Simulation summary

* fluorinated monoclinic HfO2(-111), with 18.3 F per nm², surface Hf atom (bonded to 4 F and 4 O; 2.3 Å below the adsorbate-free surface's top heavy atom) beside intact adsorbed N2H4, coverage 0.76 per nm²: r²SCAN ΔSCF on r²SCAN+rVV10 geometries (remark: its lab check passed, but had no case like this; the surface is metastable, as it has a lower form; a bond of the surface opens; less sure for a transition metal in a compound) Hf 4f7/2 BE shift from the substrate signal 0.95 eV, initial-state contribution to the substrate-referenced hafnium 4f7/2 binding-energy shift 0.66 eV, core-hole screening contribution to the Hf 4f7/2 BE shift relative to the substrate signal 0.29 eV
* Ta (space group P42/mnm), interstitial Zn: r2SCAN (remark: not checked against measurements) dissolution energy of Zn, referenced to bulk Zn 2.79 eV
* amorphous oxide with a metal composition of In:Ga:Zn = 1:4:1, Ga atom (bonded to 4 O; 2.60 Å from the defect) at interstitial H (charge +1; as a hydroxyl; nearest metals Ga at 2.3 Å, In at 2.5 Å, In at 2.5 Å, Ga at 2.6 Å and Ga at 2.8 Å): r2SCAN (remark: not checked against measurements; a learned potential made the glass; without the cell's charged background, about 0.2 eV higher per unit of positive charge; with the core hole its sign may differ) initial-state Ga 1s core-level shift (CLS) from the mean Ga binding energy in the defect-free film 0.10 eV, initial-state Ga 1s core-level binding energy shift relative to the same atom in the defect-free structure 0.24 eV
* amorphous oxide with a metal composition of In:Ga:Zn = 3:1:1, In atom (bonded to 5 O; 2.98 Å from the defect) at interstitial H (charge -1; as a hydroxyl; nearest metals In at 2.4 Å, In at 2.7 Å, In at 2.7 Å, In at 3.0 Å and Ga at 3.2 Å): LAK on r²SCAN geometries (remark: such values missed their lab check, which had only other elements; a learned potential made the glass; the structure isn't a minimum in HSE06; it may ionize in a larger cell; metals trap two of the electrons, and in HSE06 such forms are almost never as stable as charge +1) C_Q(¹¹⁵In) 210 MHz
* the reaction Al(CH3CH(CH2)CH3)I2* → Al(CH3CH(CH2)CH3)I* + I* on Al/Cu-terminated θ-CuAl2(101): harmonic transition-state theory on RPBE//rev-vdW-DF2 log10(k_1/s⁻¹), forward step, T = 200 °C 12.3, log10(k_1/s⁻¹), forward step, T = 300 °C 12.3, log10(k_1/s⁻¹), forward step, T = 400 °C 12.3, log10 of the reverse rate constant in s⁻¹ at 300 °C, per site at unit coverages 10.8, log10 γ at 300 °C, γ = reaction probability per gas-surface collision -0.5
* α-gallium(III) nitride, Al-for-Ga substitution next to a native N interstitial, charge +3, C3v symmetry: HSE06 at r²SCAN's lattice N–N bond length at the defect (72-site supercell, single k-point) 1.105 angstrom, ⟨d(Al–N)⟩ (defect Al, 4 neighbors, 72-site cell, 1 k-point) 1.879 angstrom
* ZrSiO4 (zirconium orthosilicate) (space group I41/amd), Ba-for-Si substitution, in the growth that favours it most, with chemical potentials relative to the elements of -5.82 eV for Ba and -7.11 eV for Si: r²SCAN with HSE06 band edges + a polaron self-interaction correction (remark: not converged with the cell's size; not checked against measurements) formation energy (charge -1, Fermi level at VBM) 11.02 eV
* reaction Al(N(CH3)2)Br2* → Al(N(CH3)2)Br* + Br* on Al-terminated D023-ZrAl3(110): rev-vdW-DF2 (remark: this method missed its lab check) energy barrier for the surface reaction from the adsorbed initial state 0.07 eV, transition-state energy relative to the gas-phase reactant -2.70 eV
* amorphous oxide with a metal composition of In:Ga:Zn = 3:2:1, H atom (of a hydroxyl; nearest O at 1.019 and 1.57 Å; its O has Ga at 1.96 Å (which has 5 O), Ga at 1.98 Å (3 O), In at 2.42 Å (5 O)) at interstitial H (charge -1; as a hydroxyl; nearest metals Ga at 2.3 Å, In at 2.5 Å, Ga at 2.5 Å, In at 2.6 Å and In at 2.9 Å): r2SCAN (remark: such values missed their lab check, which had only other elements; a learned potential made the glass; metals trap two of the electrons, and in HSE06 such forms are almost never as stable as charge +1; includes a lasting rearrangement of the glass) ²H QCC (C_Q) 0.147 MHz, quadrupole asymmetry parameter η 0.10
* zinc blende gallium(III) arsenide (space group F-43m), Sn-for-Ga substitution next to a Zn-for-Ga substitution, charge 0, atom: Sn with 4 As at 2.58 to 2.61 Å, part of the defect: HSE06 ΔSCF on r²SCAN geometries (remark: such values missed their lab check, which had only other elements; one k-point can split like atoms by about 0.3 eV) Sn 3d core-level shift with respect to Sn_Ga in the +1 charge state -0.28 eV
* non-crystalline HfF4, ligand transfer F* + SiCl3(CH3) → Cl* + SiFCl2(CH3), which hands Cl to a top Hf atom (originally bonded to 6 F), 1.39 nm² cell: rev-vdW-DF2//r²SCAN+rVV10 (remark: not checked against measurements; one site of one small amorphous model) adsorption energy of the unreacted molecule (negative = exothermic) -0.47 eV, energy change of reaction, separated reactants to products after desorption -0.25 eV, ΔE from separated reactants to adsorbed products, prior to desorption -0.62 eV, energy change on desorption of the gaseous product 0.37 eV
* planar-constrained hexagonal h-AlN with 16.7% of the cations replaced by Zn and 16.7% by Hf, clamped to the wurtzite phase's (0001) plane at -2% biaxial strain, one quasi-random Al32Zn8Hf8N48 cell: LDA (remark: not checked against measurements) energy relative to the wurtzite film 432.7 meV per formula unit
* amorphous SiO2 with a surface OH density of 4.1 nm⁻², band of the bend of OH bonded to Si (mixed with the motion of the slab's own bonds; the 3rd highest in wavenumber of 3 such; one mode per cell) at the reacting site after the step O-H* + O-MoCl4* → (O)2MoCl3* + HCl (earlier: MoCl5 binds at O-H and loses Cl as HCl), 1.5 nm² cell: r²SCAN+rVV10 (remark: not checked against measurements; one small patch, and a learned potential made the glass; the product may have lower forms) per-cell infrared absorption intensity for light polarized normal to the surface 1.1 km/mol
* amorphous Ga-Zn oxide (Ga:Zn = 2:1), Ga atom (bonded to 4 O; 3.81 Å from the defect) at an O vacancy holding one H (charge -1; as H on metal; the missing O was bonded to 3 Ga; nearest metals Ga at 1.6 Å, Ga at 1.7 Å, Ga at 2.2 Å, Zn at 3.3 Å and Ga at 3.5 Å): LAK on r²SCAN geometries (remark: such values missed their lab check; a learned potential made the glass; metals trap two of the electrons) ⁷¹Ga quadrupole coupling C_Q (eQV_zz/h) -6.4 MHz
* C (space group Fd-3m), Cr on C's site, charge -1, spin 1/2, about D2d symmetry, nucleus: C with 4 C at 1.50 to 1.56 Å, 2.56 Å from the atom with the most spin, mean of 4 alike: HSE06 isotropic ¹³C hyperfine coupling constant 29.9 MHz, axial component b of the carbon-13 hyperfine tensor (A∥ = a + 2b) 2.06 MHz, Voronoi spin population of the atom 0.014 electrons, PAW-sphere s spin population of the atom 0.004 electrons, atomic p spin population ρ_p (PAW sphere) 0.008 electrons
* corundum (aluminium oxide), Mg-for-Al substitution next to H at an interstitial site, net spin 1 μB at charge -1 and 0 μB at charge -2, in a metastable form at charge -1: DD-r²SCAN + one-dimensional multiphonon theory with HSE06 coupling (remark: one charge is never the lowest (negative U); the pair isn't bound at some charges; such values missed their lab check badly, and real capture can be far faster) electron capture cross-section σ_n at 300 K via direct multiphonon emission, defect charge q = -1 before capture 3.8e-17 cm²
* baddeleyite (zirconium oxide), Ga-for-Zr substitution next to a Hf-for-Zr substitution, charge 0, spin 1/2, about C1 symmetry, nucleus: O with 3 Zr at 2.05 to 2.21 Å, 2.72 Å from the atom with the most spin: PBEsol on HSE06 geometries (remark: a lower, rearranged state exists) ¹⁷O Fermi contact term -7.41 MHz, ¹⁷O dipolar hyperfine coupling T (A∥ = a_iso + 2T) -13.0 MHz, Voronoi spin population of the atom 0.083 electrons
* InAlP2 (space group P-4m2), W on Al's site: HSE06 nearest-neighbour W–P distance, charge state -1 2.35 angstrom, Δr(W) from the lattice site, q = -1 0.02 angstrom
* WC (tungsten monocarbide) (space group P-6m2), S at an interstitial site, most stable site, S taken from H2S with release of H2: RPBE on rescaled r²SCAN geometries (remark: not checked against measurements) solution energy without ZPE correction 6.21 eV, ZPE-corrected solution energy (ZPE from r2SCAN) 6.17 eV
* hydroxylated bixbyite In2O3(111), with 3.4 bridging OH per nm², C atom (in C4H10Ga; bonded to 3 H and C; one of 2 alike) of the adsorbed product of the step O-H* + GaEt3 → O-GaEt2* + C2H6, coverage 0.56 per nm²: HSE06 ΔSCF on r²SCAN+rVV10 geometries (remark: not checked against measurements; the product may have lower forms) ΔE_B(C 1s) relative to C bound to 3 H and C in the free Ga(C2H5)3 molecule -1.53 eV
* 1T-hafnium disulphide (space group P-3m1), Mo-for-Hf substitution: DD-RSH-CAM (remark: less sure for a partly filled d or f shell; a charge may not be stable) (+2/+1) CTL above the VBM 0.01 eV, (+2/+1) CTL below the CBM 2.06 eV
* the aqueous cleavage of the B-O bond of B(OH)F-OSi(OH)3 (a cluster model of borosilicate glass) by water (helped by H3PO4), 3 further explicit waters, etchant at 1 mol/L, associative path: B3LYP-D4/C-PCM (remark: this method missed its lab check; rough, as its top isn't a saddle) ΔG at 25 °C from the lower to the upper of the two points defining the ωB97M-V barrier 49.9 kJ mol⁻¹
* h-boron nitride, C-for-N substitution next to a C-for-N substitution, at the measured lattice, charge -1, spin 1/2, about C2v symmetry, nucleus: B with 3 N at 1.43 to 1.46 Å, 2.91 Å from the atom with the most spin, mean of 2 alike: r²SCAN on HSE06 geometries ¹¹B nuclear quadrupole coupling eQV_zz/h 3.72 MHz, Voronoi spin population of the atom -0.002 electrons
* reaction Mo((CH3)3CN)2(N(CH3)2)2* → Mo((CH3)3CN)(N(CH3)2)2* + (CH3)3CN* on Mo(321) precovered with 3.0 N(CH3)2 per nm², 1.67 nm² cell: harmonic transition-state theory on r²SCAN+rVV10//rev-vdW-DF2 (remark: the same calculation in rev-vdW-DF2 missed its lab check on clean surfaces' barriers; the saddle has no imaginary mode on a rigid slab; any barrier to entering the layer is left out; may be too fast, as any rise to the separated fragments isn't counted) base-10 logarithm of the reaction probability per incident gas molecule at 300 °C, if not blocked by the layer -14.1
* clean aluminum (111) surface, reaction N2H4 → NH2* + NH2* (dissociative adsorption), 1.10 nm² cell: r²SCAN+rVV10 (remark: not checked against measurements) precursor-state adsorption energy before reaction (negative = bound) -0.92 eV, reaction energy relative to the separated reactants -2.40 eV, reaction energy relative to the separated reactants, product at the best site found -3.35 eV
* aqueous-phase scission of the silicon–tin bond in SiH2(OH)-SnH3 (a molecular model for SiGeSn) by the F⁻ ion, 3 further explicit waters, etchant at 1 mol/L, associative path: PBE0-D3(BJ)/SMD//B3LYP-D4 (remark: this method missed its lab check; the change with temperature is unreliable; rough, as its top isn't a saddle) log10(k_Eyring/s⁻¹) per bond at 80 °C with 1 mol/L etchant 5.4
* C/Zr(0001) (single adatom): PBEsol (remark: not checked against measurements; one such structure, met by chance) adsorption energy vs. the gas-phase atom in the incorporated or restructured geometry -9.864 eV
* Si(111), with one Cl on each top Si atom, one impact of a neutral 25 eV Ar atom, incident along the normal, aimed at a point 0.1 Å from the highest Si atom, on a line that passes 0.10 Å from Cl 2.1 Å above the top and 0.10 Å from Si at the top, slab at 0 K, depths below the host's highest atom, negative above it: r²SCAN molecular dynamics (remark: one trajectory, not a mean) shortest projectile–atom distance in the 68.8 fs snapshot 3.77 angstrom, shortest projectile–atom distance in the 97.2 fs snapshot 3.81 angstrom, shortest projectile–atom distance in the 128.1 fs snapshot 3.98 angstrom
* clean rutile TiO2(110) slab, ordered monolayer of the amine C12H27N (R-NH2 → RNH2*, R = dodecyl), 2.61 molecules per nm², 1 per cell: r²SCAN+rVV10 on rev-vdW-DF2 geometries (remark: this kind of calculation missed its lab check; sensitive to the slab's thickness; such changes were mostly too negative) ΔWF upon coating (vacuum-level offset, band bending not included) -1.90 eV
* InGaZnO4 (space group P2/m), Mg on Zn's site next to W on In's site, Ga and Zn ordered in rows, charge +1, spin 1, on the In site with 6 O at a mean 2.19 Å, about C1 symmetry, nucleus: W with 6 O at 2.02 to 2.12 Å, part of the defect and with the most spin: PBEsol on HSE06 geometries (remark: sensitive to the k-mesh) Voronoi spin population of the atom 1.321 electrons
* HCO(ads) on Ru(0001) at a preadsorbed hfac coverage of 1.3 nm⁻², 1.59 nm² cell, hfac: hexafluoroacetylacetonate: rev-vdW-DF2 net QTAIM charge on the adsorbate -0.37 e, adsorption-induced work function change -0.08 eV, highest unscaled harmonic adsorbate frequency ω_max 2851 cm^-1
* monolayer of SnS-type PbGeTe2 whose upper sublayer holds Ge and Te and whose lower sublayer holds Pb and Te, lowest form kept from a search in a 2×2 cell, on the polar form's lattice, space group P1: r²SCAN+rVV10 (remark: not checked against measurements; only roughly relaxed, and may have returned to the polar or another known form) E − E_polar -6.00 meV per 4-atom cell, absolute value of the vacuum-level step across it 0.66 V, thickness d (outermost atomic plane to outermost atomic plane) 3.07 angstrom